Computed values

(111) surface of silicon with one H atop every top-layer Si atom, etch step (*Si)GeH(OH)2 + H2O(g) → *SiH + GeH(OH)3(g) (H2O breaking the last Ge-Si back bond), 1.15 nm² cell / ωB97M-V//r2SCAN+rVV10 (remark: r2SCAN+rVV10 missed its lab check on barriers) / activation barrier (from the adsorbed state) 1.90 eV / transition-state energy (relative to the separated reactants) 1.52 eV / reverse barrier (from the adsorbed products) 1.64 eV
methylated amorphous SiO2 (a model of SiOCH), with 2.8 Si-CH3 and 1.4 OH per nm², carrying the product of O-H* + Ru(PhEt)(Et-chd) → O-Ru(PhEt)(Et-chd·H)*, reaction Ru(PhEt)(Et-chd·H)* + H2 → RuH(PhEt)(Et-chd·H)* + H* (with that H on an atom that held the fragment), 1.45 nm² cell / HSE06-D3(BJ)//r2SCAN+rVV10 (remark: not checked against measurements; a lower path may exist; one patch of a glass that a learned potential made; the slab may have a lower form) / activation barrier (from the adsorbed state) 1.16 eV / transition-state energy (relative to the separated reactants) 1.09 eV